Relaxed structures from a DFT study of an O vacancy near the interface of orthorhombic Hf0.5Zr0.5O2(100) on amorphous Al2O3

They can include metastable forms and reference structures, such as a clean host or a free molecule. Learned potentials proposed many of the starting structures, and made any amorphous part.

A periodic cell (Al108Hf50O361Zr50, charge +1, net moment 1 μB), relaxed in HSE06:
569
Lattice="11.3553 11.343 0 -11.2586 11.343 0 0 0 24.4208" pbc="T T T"
O -7.689 8.171 0.121
O 3.621 8.173 0.113
O -3.767 8.664 0.098
O 7.54 8.667 0.1
O -6.823 10.774 0.098
O 4.481 10.776 0.087
O -5.049 12.937 0.102
O 6.253 12.936 0.101
O -4.147 15.306 0.067
O 7.157 15.305 0.066
O 1.388 3.391 0.173
O -2.676 6.102 0.17
O 1.439 14.728 0.175
O -6.556 15.833 0.23
O 4.748 15.83 0.229
O -2.626 17.442 0.174
O -1.232 10.068 0.387
O 10.074 10.072 0.394
O -0.171 6.453 0.513
O -9.502 10.99 0.524
O 1.8 10.984 0.521
O -2.294 13.524 0.479
O 9.005 13.523 0.475
O -0.121 17.798 0.52
Zr -4.898 11.11 0.945
Zr 6.407 11.107 0.94
Zr -2.44 4.25 1.148
Zr 4.146 6.38 1.051
Zr -9.35 12.98 1.138
Zr 1.959 12.97 1.134
Zr 4.194 17.721 1.052
Zr -0.207 8.308 1.219
Zr -2.39 15.59 1.152
Zr -0.159 19.653 1.232
Hf 1.077 5.062 1.417
Hf 1.126 16.403 1.418
Hf -3.754 7.211 1.499
Hf -8.064 9.731 1.463
Hf 3.243 9.73 1.453
Hf -1.393 11.958 1.548
Hf -5.72 14.385 1.465
Hf 5.585 14.384 1.466
Hf -3.705 18.552 1.502
Hf 9.91 11.96 1.551
O -7.483 13.17 1.81
O 3.823 13.169 1.809
O -3.155 10.958 1.961
O 8.149 10.958 1.96
O -0.661 4.047 2.076
O 1.532 8.608 2.069
O -0.612 15.393 2.081
O 1.578 19.959 2.081
O -5.385 6.192 2.236
O 5.925 6.187 2.237
O -1.859 7.927 2.417
O -1.814 19.27 2.421
O 0.409 1.146 2.493
O 2.795 5.647 2.521
O -6.227 10.222 2.469
O 5.079 10.221 2.46
O 0.459 12.491 2.49
O 2.84 16.994 2.523
O -3.955 14.76 2.568
O 7.349 14.762 2.567
O -7.459 8.009 2.74
O 3.849 8.007 2.734
O -5.208 12.565 2.711
O 6.098 12.565 2.709
O 1.621 3.405 2.791
O -2.945 5.673 2.794
O 1.668 14.752 2.796
O -2.895 17.015 2.801
O -0.759 10.3 2.873
O -0.715 21.644 2.881
O 0.377 6.416 3.094
O -4.212 8.553 3.097
O 7.093 8.553 3.095
O -8.664 10.954 3.12
O 2.642 10.956 3.11
O 0.425 17.764 3.099
O -1.867 13.125 3.205
O 9.438 13.127 3.204
O -6.38 15.299 3.216
O 4.924 15.303 3.214
Zr -2.519 9.66 3.7
Zr 8.783 9.658 3.702
Zr -6.917 11.982 3.723
Zr 4.387 11.985 3.718
Zr -0.166 2.895 3.777
Zr 2.105 7.433 3.781
Zr -0.116 14.239 3.779
Zr 2.155 18.778 3.787
Zr -4.722 5.136 3.857
Zr -4.672 16.474 3.86
Hf 3.07 4.088 4.111
Hf -1.427 6.377 4.07
Hf -5.984 8.657 4.085
Hf 5.322 8.654 4.08
Hf -10.509 10.9 4.104
Hf 0.799 10.902 4.097
Hf -3.702 13.191 4.075
Hf 7.602 13.194 4.074
Hf 3.117 15.436 4.114
Hf -1.377 17.716 4.077
O -3.573 11.123 4.634
O 7.732 11.125 4.632
O -8.07 13.372 4.636
O 3.238 13.376 4.634
O -1.293 4.348 4.668
O -5.859 6.625 4.706
O 5.457 6.623 4.708
O 0.956 8.87 4.651
O -1.24 15.69 4.675
O 1.002 20.21 4.663
O 0.15 1.289 5.13
O 2.416 5.833 5.121
O -2.088 8.111 5.086
O -6.615 10.398 5.121
O 4.693 10.396 5.113
O 0.202 12.633 5.126
O 2.461 17.178 5.127
O -2.041 19.451 5.087
O -4.318 14.883 5.187
O 6.984 14.888 5.184
O 1.315 3.553 5.409
O -3.211 5.84 5.378
O -7.752 8.133 5.389
O 3.561 8.128 5.382
O -0.921 10.377 5.447
O -5.446 12.644 5.378
O 5.857 12.647 5.375
O 1.365 14.898 5.419
O -3.158 17.176 5.387
O -0.87 21.717 5.459
O -0.174 6.587 5.804
O -4.677 8.871 5.799
O 6.631 8.869 5.796
O -9.212 11.101 5.838
O 2.098 11.102 5.829
O -2.407 13.385 5.825
O 8.896 13.385 5.823
O -6.907 15.651 5.84
O 4.394 15.656 5.841
O -0.127 17.927 5.818
Zr -2.564 4.095 6.404
Zr 4.228 6.368 6.401
Zr -0.299 8.639 6.398
Zr -4.796 10.905 6.387
Zr 6.507 10.906 6.38
Zr -9.31 13.135 6.403
Zr 1.999 13.135 6.403
Zr -2.511 15.429 6.412
Zr 4.272 17.717 6.403
Zr -0.252 19.978 6.406
Hf 0.962 5.155 6.713
Hf -3.545 7.432 6.71
Hf -8.051 9.706 6.746
Hf 3.258 9.705 6.735
Hf -1.279 11.965 6.725
Hf 10.024 11.968 6.727
Hf -5.764 14.221 6.742
Hf 5.533 14.227 6.738
Hf 1.008 16.493 6.729
Hf -3.501 18.77 6.705
O -0.732 4.008 7.304
O -5.234 6.284 7.257
O 6.075 6.279 7.261
O 1.532 8.606 7.302
O -2.995 10.842 7.32
O 8.309 10.836 7.315
O -7.48 13.072 7.308
O 3.825 13.076 7.309
O -0.684 15.352 7.322
O 1.572 19.958 7.325
O 0.453 1.119 7.742
O 2.729 5.676 7.703
O 0.502 12.469 7.733
O 2.772 17.03 7.713
O -1.786 7.969 7.761
O -6.26 10.219 7.801
O 5.048 10.213 7.792
O -3.999 14.766 7.762
O 7.301 14.769 7.755
O -1.742 19.303 7.76
O 1.603 3.401 8.047
O -2.863 5.686 7.985
O -7.412 7.97 8.007
O 3.895 7.967 8.006
O -0.664 10.215 8.039
O -5.116 12.507 8.044
O 6.183 12.505 8.033
O -2.817 17.024 8
O 1.656 14.748 8.066
O -0.629 21.555 8.062
O 0.381 6.313 8.443
O -4.141 8.532 8.456
O 7.168 8.534 8.456
O -8.618 10.815 8.518
O 2.693 10.825 8.496
O -1.85 13.131 8.486
O 9.448 13.14 8.474
O -6.356 15.336 8.487
O 4.946 15.344 8.488
O 0.426 17.656 8.471
Zr -0.208 2.887 9.033
Zr -4.691 5.183 9.005
Zr 2.115 7.393 9
Zr -6.864 11.93 9.045
Zr 4.433 11.93 9.043
Zr -4.64 16.505 9.011
Zr 2.179 18.732 9.008
Zr -2.461 9.725 9.082
Zr 8.83 9.717 9.075
Zr -0.147 14.214 9.055
Hf 3.097 4.008 9.35
Hf -1.424 6.413 9.345
Hf -10.484 10.813 9.309
Hf 0.828 10.821 9.295
Hf -1.385 17.738 9.343
Hf -5.923 8.591 9.409
Hf 5.378 8.581 9.396
Hf -3.648 13.203 9.422
Hf 7.635 13.228 9.388
Hf 3.15 15.355 9.376
O 5.382 6.544 9.83
O -5.944 6.553 9.834
O 0.948 8.821 9.925
O -8.062 13.314 9.933
O -1.224 4.396 9.998
O -3.583 11.186 9.986
O 7.751 11.201 9.969
O 3.261 13.323 9.953
O -1.167 15.732 10.018
O 0.976 20.142 9.958
O 2.459 5.738 10.229
O 2.49 17.085 10.247
O 0.169 1.204 10.308
O 0.26 12.541 10.301
O 7.076 14.963 10.332
O -2.004 8.135 10.418
O -4.226 14.943 10.354
O -1.955 19.468 10.418
O -3.246 5.915 10.537
O -6.572 10.35 10.526
O 4.762 10.337 10.507
O -0.988 10.443 10.635
O -3.196 17.24 10.559
O 1.307 3.486 10.706
O -7.797 8.082 10.675
O 3.536 8.062 10.666
O 10.354 10.422 10.679
O -5.517 12.701 10.725
O 5.804 12.706 10.709
O 1.363 14.828 10.731
O -4.528 8.917 11.007
O 6.808 8.912 11.017
O 8.943 13.429 11.127
O -0.181 6.631 11.171
O -9.237 10.931 11.221
O 2.137 10.93 11.193
O -2.353 13.386 11.169
O -6.9 15.576 11.226
O 4.406 15.593 11.241
O -0.181 17.979 11.241
Zr -9.37 12.92 11.514
Zr 1.929 12.904 11.531
Zr -2.698 4.202 11.641
Zr 4.079 6.264 11.622
Zr 4.136 17.639 11.643
Zr -0.214 20.061 11.637
Zr -0.24 8.768 11.652
Zr -4.789 10.875 11.706
Zr 6.547 10.879 11.687
Zr -2.631 15.512 11.66
Hf 0.782 5.06 11.875
Hf 0.837 16.396 11.898
Hf -3.438 7.441 11.963
Hf -3.409 18.758 11.952
Hf 3.405 9.545 12.105
Hf -7.92 9.561 12.134
Hf 10.069 12.066 12.057
Hf -1.242 11.962 12.182
Hf -5.924 14.084 12.235
Hf 5.362 14.076 12.23
O 5.899 6.818 12.325
O -5.421 6.867 12.339
O -0.867 4.134 12.647
O 2.337 5.937 12.716
O -2.858 10.691 12.713
O 8.467 10.804 12.651
O -0.82 15.48 12.674
O 2.36 17.333 12.723
O 1.523 8.548 12.782
O -7.846 13.313 12.761
O 3.454 13.33 12.774
O 1.476 19.945 12.843
O 0.397 1.639 12.91
O 0.444 13.002 12.93
O 7.146 14.719 12.95
O -4.149 14.747 12.981
O -3.013 5.722 13.091
O -1.63 8.095 13.127
O -0.163 10.366 13.108
O -2.937 17.092 13.121
O 5.263 9.737 13.184
O -6.114 9.821 13.193
O 6.141 12.231 13.203
O -5.138 12.272 13.219
O -1.781 19.537 13.225
O -0.335 21.704 13.311
O -7.513 7.74 13.424
O 3.813 7.689 13.455
O -3.927 8.275 13.824
O -1.862 1.983 13.863
Al -0.336 2.99 13.932
O 1.359 3.876 13.884
Al 5.596 7.724 13.87
Al -5.687 7.817 13.894
O 2.919 10.432 13.893
O -8.454 10.453 13.922
O -1.818 13.311 13.909
O 1.406 15.256 13.89
Al 2.097 7.157 14.047
Al 9.258 9.89 14.015
Al -0.287 14.332 13.953
Al -2.63 9.513 14.083
O -6.852 15.13 14.127
O 4.45 15.159 14.133
Al 2.148 18.526 14.076
Al 2.877 2.904 14.179
Al 1.236 9.918 14.188
Al 2.923 14.272 14.188
Al 7.986 14.073 14.337
Al 1.239 21.256 14.264
Al -3.327 14.059 14.365
O 0.311 6.373 14.467
O 0.316 17.763 14.503
Al -3.63 5.743 14.748
Al -1.125 7.363 14.739
O 5.916 6.043 14.784
O -5.384 6.091 14.787
Al 6.557 11.598 14.794
Al -4.852 11.67 14.847
Al -3.587 17.048 14.762
Al -1.142 18.729 14.784
Al 4.298 9.921 14.967
Al -7.1 9.958 15.028
Al 4.456 5.145 15.211
O 7.967 10.498 15.176
Al 4.514 16.529 15.203
O 2.751 5.799 15.343
O 1.583 8.425 15.283
O -3.523 10.548 15.269
O 2.796 17.171 15.335
O 1.695 19.775 15.332
O -3.203 4.135 15.398
Al 0.968 4.959 15.401
O 5.438 8.523 15.448
O -1.266 9.059 15.396
O -3.131 15.469 15.423
Al 1.007 16.338 15.407
O -6.041 8.529 15.496
O -4.242 13.147 15.5
O 7.133 13.086 15.455
O -1.066 20.399 15.478
O -0.498 3.864 15.577
O 0.807 10.969 15.631
O -8.931 13.496 15.569
O 2.357 13.482 15.55
O -0.438 15.216 15.595
O -2.387 6.605 15.722
O -10.489 10.995 15.691
O -2.411 17.99 15.74
O -6.239 11.331 15.811
O 5.174 11.261 15.783
O 3.321 9.875 16.478
Al -9.578 12.288 16.54
Al 1.704 12.257 16.5
O -8.043 9.943 16.565
Al -0.266 9.956 16.578
Al -1.934 3.975 16.653
Al -1.865 15.302 16.678
Al -0.143 21.316 16.69
Al 2.236 8.634 16.936
Al 8.29 10.269 16.922
O 4.44 4.882 16.962
Al -5.181 8.144 17.001
Al 6.173 8.135 17.008
Al -3.077 10.292 16.96
O 4.489 16.233 16.95
Al 2.319 19.969 16.992
O 1.167 5.221 17.223
Al -3.912 13.32 17.196
Al 7.402 13.297 17.157
O 1.229 16.576 17.23
O -2.206 2.313 17.279
O -3.443 8.619 17.324
O -2.16 13.648 17.294
O -4.651 6.45 17.419
O 7.893 8.623 17.351
O -1.471 10.884 17.438
O -4.598 17.788 17.441
Al 2.917 5.647 17.497
O 9.863 10.89 17.474
Al -6.943 11.013 17.51
Al 4.382 10.97 17.458
Al 2.98 16.985 17.518
Al -2.742 6.874 17.668
O 7.394 11.594 17.711
Al -2.688 18.216 17.705
O 0.485 1.387 17.784
O 3.095 7.367 17.767
O 0.745 9.166 17.803
O -3.94 11.627 17.756
O 2.85 11.928 17.813
O 0.528 12.711 17.759
O 6.514 14.559 17.802
O 3.18 18.701 17.801
O -5.941 9.417 17.942
O 5.362 9.385 17.925
O -8.443 12.007 17.87
O -4.79 14.57 17.876
Al -5.321 16.193 17.92
Al 6 16.184 17.89
O 0.846 20.504 17.884
O -2.301 5.074 17.98
O -2.227 16.419 17.988
Al -1.183 1.197 18.229
O -0.969 7.154 18.247
Al -1.138 12.512 18.233
O -0.905 18.499 18.27
Al 0.209 5.847 18.59
Al 0.27 17.186 18.604
O 5.139 11.649 18.954
O -6.176 11.656 19.008
Al -9.601 12.423 19.199
Al 1.715 12.401 19.158
O 3.111 5.334 19.312
Al 0.057 8.333 19.297
O 3.173 16.664 19.324
Al 0.123 19.659 19.345
Al 6.96 11.429 19.431
O 1.217 6.988 19.483
Al -4.355 11.444 19.469
O 1.284 18.314 19.507
Al -6.29 9.198 19.625
Al 5.008 9.191 19.609
O -3.314 6.792 19.717
O -5.392 16.268 19.685
O 5.93 16.254 19.658
O -3.26 18.137 19.722
O -1.113 2.101 19.788
O 1.681 2.833 19.774
O -0.454 4.724 19.773
Al 3.059 7.231 19.766
O 3.233 9.179 19.837
O -1.057 13.444 19.781
O 1.739 14.157 19.751
O -0.391 16.061 19.786
Al 3.125 18.567 19.789
O -6.297 7.46 19.879
O 5.001 7.457 19.875
O -8.064 9.184 19.861
Al -2.262 5.126 19.958
O -10.765 11.176 20.004
O 0.543 11.176 19.982
O -2.47 11.509 20.01
O 8.823 11.502 20.021
Al -2.197 16.468 19.971
O -1.463 8.892 20.139
O -1.405 20.233 20.157
O -3.184 3.688 20.317
Al 3.058 3.873 20.264
Al -4.985 6.432 20.34
Al 6.321 6.444 20.35
O 6.409 10.018 20.346
O 6.858 12.963 20.329
O 4.509 14.161 20.341
O -3.129 15.037 20.318
Al 3.107 15.199 20.261
Al 0.081 3.194 20.42
O -4.89 10.021 20.368
Al 4.522 12.402 20.416
O -4.439 12.968 20.369
O -6.803 14.172 20.352
Al 0.146 14.522 20.414
O -8.481 11.87 20.52
O 2.843 11.858 20.474
Al -6.805 12.416 20.454
Al -4.974 14.714 20.495
Al 6.329 14.71 20.497
Al -2.652 13.31 20.641
Al 8.642 13.303 20.637
Al 2.07 10.225 20.741
Al -1.046 10.58 20.664
Al 10.252 10.586 20.67
Al -9.237 10.225 20.759
O 0.834 8.932 20.97
O 0.895 20.264 20.992
Al -2.392 7.689 21.143
Al -2.341 19.034 21.157
O -1.982 5.984 21.567
O -1.928 17.33 21.574
O 3.04 7.167 21.811
O 3.1 18.5 21.818
O 2.558 15.625 21.945
O 2.512 4.291 21.95
O -3.558 8.7 22.034
O 7.747 8.712 22.033
O -6.256 11.638 21.978
O 5.059 11.635 21.954
O 0.209 2.758 22.13
O -4.882 6.239 22.08
Al -4.99 10.295 22.119
Al 6.327 10.29 22.1
O 0.264 14.094 22.128
O -4.823 17.595 22.087
O -5.009 14.861 22.302
O 6.293 14.851 22.302
O 0.471 6.351 22.448
Al 0.274 8.11 22.409
O -8.517 10.085 22.431
O 2.792 10.092 22.413
O -1.015 10.556 22.415
O 10.293 10.556 22.423
O -2.516 13.4 22.408
O 8.784 13.395 22.404
Al 0.321 19.453 22.429
O 0.521 17.696 22.457
O -6.004 8.884 22.563
O 5.303 8.887 22.555
Al 2.129 5.9 22.652
Al 2.178 17.236 22.652
Al -7.705 8.543 22.812
Al 3.601 8.549 22.803
Al 1.785 2.976 22.924
O -1.436 7.978 22.9
Al 1.836 14.314 22.926
O -1.393 19.322 22.909
Al -4.707 7.768 23.108
Al 6.598 7.778 23.114
Al -7.621 11.479 23.112
Al 3.698 11.481 23.092
Al -1.245 5.996 23.294
Al -1.193 17.338 23.303
Al -1.127 2.466 23.421
Al -2.463 9.569 23.408
Al 8.844 9.576 23.414
O -3.884 10.857 23.404
O 7.42 10.859 23.399
O -8.536 12.937 23.398
O 2.774 12.931 23.39
Al -3.947 13.837 23.417
Al -1.073 13.809 23.423
Al 7.361 13.832 23.422
Al -5.195 16.323 23.416
Al 6.106 16.317 23.413
O -1.274 4.219 23.784
O 0.81 8.935 23.834
Al 0.236 10.671 23.824
O -1.217 15.562 23.789
Al 0.285 22.018 23.833
O 0.856 20.28 23.851
O -0.179 1.093 24.243
O -0.128 12.433 24.239
O -5.384 6.677 24.334
O 5.925 6.683 24.338
O 2.425 5.827 24.38
O 2.473 17.163 24.38
